The (11-20) surface of ZnTeF6 [R-3] (ending in 2 F over F, from the bulk band edges) was studied in HSE06, where its valence band maximum below the vacuum level equals 8.1 eV.
Within r2SCAN+rVV10, the (110) surface plane of Rb2Se3 [Cmc21, no. 36] (terminated by Rb over Se and Se, from the bulk band edges) is found to have a valence band maximum below the vacuum level of 4.1 eV.
The (11-20) surface of C2H5CuINS [P31c] (ending in Cu over Cu and I, from the bulk band edges) was studied in HSE06, where its valence band maximum below the vacuum level equals 6.0 eV.
Within HSE06, the (001) surface plane of M'-TaYbO4 (terminated by a half-occupied layer of O over O, YbTa, O and 2 O, from the bulk band edges) is found to have a valence band maximum below the vacuum level of 8.8 eV.
Within r2SCAN+U+rVV10, the (01-15) surface plane of rhombohedral CrBr3 (terminated by Br over Br, from the bulk band edges) is found to have a valence band maximum below the vacuum level of 7.1 eV.
Within r2SCAN, the (10-10) surface plane of ordered Mg0.2Zn0.8Se [P3m1, no. 156] (terminated by Mg2Zn3Se5 over Zn5Se5, from the bulk band edges) is found to have a valence band maximum below the vacuum level of 5.8 eV.
Within r2SCAN, the (001) surface plane of Ruddlesden–Popper Zr2Ba3O7 (terminated by O over Ba, from the bulk band edges) is found to have a valence band maximum below the vacuum level of 4.0 eV.
The (01-12) surface plane of Tl2Cs3Cl9 [R-3c, no. 167] (terminated by a half-occupied layer of Cl over Cs, from the bulk band edges) was studied in r2SCAN+rVV10, where its valence band maximum below the vacuum level equals 7.5 eV.
The (001) surface plane of W2ErKO8 [C2/c, no. 15] (terminated by O over O, O and O, from the bulk band edges) was studied in HSE06 (remark: 4f levels left out), where its valence band maximum below the vacuum level equals 8.6 eV.
The (001) surface plane of Cu2Na2Si4O11 [P-1, no. 2] (terminated by O over Cu, from the bulk band edges) was studied in r2SCAN, where its valence band maximum below the vacuum level equals 6.4 eV.
The (11-20) surface plane of RhCaSr3O6 [R-3c, no. 167] (terminated by 2 Sr over 2 O, from the bulk band edges) was studied in r2SCAN, where its valence band maximum below the vacuum level equals 2.9 eV.
The (010) surface plane of Ru3LuO9 [P21/m, no. 11] (terminated by LuO2.5 (out of LuO3) over 2 O, from the bulk band edges) was studied in HSE06, where its valence band maximum below the vacuum level equals 6.0 eV.
Within HSE06, the (001) surface plane of ordered Ta0.5Nb0.5O2 [C2/m, no. 12] (terminated by O over Ta, from the bulk band edges) is found to have a valence band maximum below the vacuum level of 5.7 eV.
The (110) surface plane of Sn4MnTe5 [I4, no. 79] (terminated by Sn over Te, from the bulk band edges) was studied in r2SCAN+rVV10, where its valence band maximum below the vacuum level equals 4.2 eV.
Within HSE06, the (100) surface plane of Ti2CaO5 [Pbam, no. 55] (terminated by 2 O over Ca and TiO2, from the bulk band edges) is found to have a valence band maximum below the vacuum level of 8.1 eV.
Within r2SCAN+rVV10, the (10-17) surface of SnSe2 [R-3m] (ending in Se over Sn, from the bulk band edges) is found to have a valence band maximum below the vacuum level of 6.2 eV.
Within HSE06, the (110) surface plane of RhScMgO4 [Imma, no. 74] (terminated by a half-occupied layer of Mg over 2 O, from the bulk band edges) is found to have a valence band maximum below the vacuum level of 5.3 eV.
The (110) surface plane of chalcopyrite GaAgSe2 [I-42d, no. 122] (terminated by Se over AgGa, from the bulk band edges) was studied in r2SCAN+rVV10, where its valence band maximum below the vacuum level equals 5.7 eV.
The (110) surface plane of vacancy-ordered double perovskite Cs2TeBr6 (terminated by a half-occupied layer of Br over Cs2TeBr2, from the bulk band edges) was studied in r2SCAN+rVV10, where its valence band maximum below the vacuum level equals 6.5 eV.
Within r2SCAN, the (131) surface plane of TaMg2N3 [C2/m, no. 12] (terminated by TaMg2N3 over TaMg2N3, from the bulk band edges) is found to have a valence band maximum below the vacuum level of 4.5 eV.
Within r2SCAN, the (010) surface plane of AgBO2 [Cc, no. 9] (terminated by Ag over O, from the bulk band edges) is found to have a valence band maximum below the vacuum level of 5.0 eV.
The (110) surface plane of brownmillerite-type In2Sr2O5 (terminated by a half-occupied layer of In over O, from the bulk band edges) was studied in r2SCAN, where its valence band maximum below the vacuum level equals 3.9 eV.
Within r2SCAN, the (102) surface of LiHSeO3 [P212121] (ending in LiHO2 over O, from the bulk band edges) is found to have a valence band maximum below the vacuum level of 7.1 eV.
Within r2SCAN+rVV10, the (0001) surface plane of 1T-TiS2 [P-3m1, no. 164] (terminated by S over Ti, from the bulk band edges) is found to have a valence band maximum below the vacuum level of 6.1 eV.
Within r2SCAN+rVV10, the (010) surface plane of ordered W0.5Mo0.5S2 [Cmm2, no. 35] (terminated by 2 S over WMo, from the bulk band edges) is found to have a valence band maximum below the vacuum level of 5.4 eV.
The (110) surface of Cs3MgH5 [I4/mcm] (ending in Cs over 2 H, from the bulk band edges) was studied in r2SCAN, where its valence band maximum below the vacuum level equals 3.1 eV.
The (001) surface plane of NbAlSr4O8 [P21/c, no. 14] (terminated by Sr over O, from the bulk band edges) was studied in HSE06, where its valence band maximum below the vacuum level equals 4.2 eV.
Within r2SCAN+rVV10, the (011) surface of C24H28B2CaN16O2 [P-1] (ending in H (out of C2H2N) over CHN (out of C3H3N), half a plane of C2N2, C2H2 (out of C3H3N), H, H, C2H2, C2HN (out of C2H2N) and N, from the bulk band edges) is found to have a valence band maximum below the vacuum level of 6.6 eV.
The (101) surface plane of AlGaCu2Se4 [I-4, no. 82] (terminated by Cu over Se, Cu, Se and Ga, from the bulk band edges) was studied in r2SCAN, where its valence band maximum below the vacuum level equals 5.1 eV.
Within r2SCAN+U, the (10-11) surface plane of RuCoSrO6 [P312, no. 149] (terminated by a half-occupied layer of O over 2 O and Ru, from the bulk band edges) is found to have a valence band maximum below the vacuum level of 6.8 eV.
The (310) surface plane of MoTa2O6 [C2/m, no. 12] (terminated by O over O, TaO and Mo, from the bulk band edges) was studied in r2SCAN, where its valence band maximum below the vacuum level equals 4.6 eV.
The (101) surface plane of SnTe [Pnma, no. 62] (terminated by Sn over Sn, from the bulk band edges) was studied in r2SCAN+rVV10, where its valence band maximum below the vacuum level equals 4.4 eV.